Computed values

triclinic MgGa2S2Se2 [P1]
functional: PET-OMat-S (machine-learned potential)
lowest q = 0 optical phonon frequency ν_opt (minus sign if imaginary): 85.92 cm-1